Simulation summary

CaNiPb (space group P4/nmm) / WC / ΔH_f: -0.2 eV atom⁻¹
ordered In₀.₅Al₀.₅ScSb₂ (space group R3m) / DFT-PBEsol / ΔH_f: -0.2 eV atom⁻¹